DFT results

zinc sulfate (Pnma); DFT-r2SCAN (remark: has imaginary modes); high-frequency dielectric constant 2.86; RI 1.69; birefringence magnitude 0.015; reflectance R (hν < Eg) 0.066; electronic dipole polarizability 6.26 Å³ per formula unit; highest infrared-active longitudinal optical mode frequency 1249 cm-1; vs expt.: refractive index 1.669 (zinkosite, at 589 nm)
CoGa2TiO6 (R3), at 600 K; r²SCAN+U; a-axis lattice thermal conductivity 3.7 W/(m K); lattice thermal conductivity κl in the b direction 3.7 W/(m K); lattice thermal conductivity along the c axis 3.9 W/(m K)
CuBeGaSe3 (Cm); DFT-r2SCAN; Fröhlich binding energy for holes 25 meV; electron Fröhlich polaron binding energy 9 meV
GaInCu2Te2Se2 (C2); r²SCAN with spin–orbit coupling (remark: The undoped crystal's own electrons and holes change the coefficient by 10 μV/K or more up to 10¹⁹ per cm³ at 600 K and up to 10¹⁹ at 900 K, and the second set's often at heavier doping and lower temperature too. Those values, of which some even have their sign reversed, hang on the gap, and on giving electrons and holes the same relaxation time. r2SCAN usually makes a gap too narrow. HSE06 gives these bands a gap of 0.84 eV); intrinsic thermopower at 300 K -357 uV/K; intrinsic thermopower at 600 K -182 uV/K; intrinsic thermopower at 900 K -130 uV/K
Mn3Co2O8 (Pmn2_1), at 600 K; r²SCAN+U; phonon frequency below which 50% of the heat is carried 84 cm-1; phonon frequency below which 90% of the heat is carried 166 cm-1
BaAg2SiTe2Se2 (C2), electrons; r²SCAN with spin–orbit coupling (remark: The undoped crystal's own electrons and holes change the coefficient by 10 μV/K or more up to 10¹⁸ per cm³ at 600 K and up to 10¹⁹ at 900 K, and the second set's often at heavier doping and lower temperature too. Those values hang on the gap, and on giving electrons and holes the same relaxation time. r2SCAN usually makes a gap too narrow. HSE06 gives these bands a gap of 0.93 eV); S (600 K, doping 1e+18 cm⁻³) -457 uV/K; S (600 K, doping 1e+19 cm⁻³) -285 uV/K; S (600 K, doping 1e+20 cm⁻³) -117 uV/K; S (600 K, doping 1e+21 cm⁻³) -65 uV/K
Al2TiBr8 (Pnnm), at 300 K; r²SCAN+U+rVV10; phonon frequency below which 50% of the heat is carried 27 cm-1; phonon frequency below which 90% of the heat is carried 96 cm-1
AlScSr2O5 (Cmc2_1); DFT-r2SCAN; r.m.s. amplitude of vibration of aluminum parallel to the a axis at 298 K 0.061 angstrom; RMS atomic displacement (Al, b axis, 298 K) 0.078 angstrom; √⟨u_c²⟩ of Al at 298 K 0.072 angstrom; r.m.s. amplitude of vibration of oxygen parallel to the a axis at 298 K 0.074 angstrom; RMS atomic displacement (O, b axis, 298 K) 0.083 angstrom; √⟨u_c²⟩ of O at 298 K 0.083 angstrom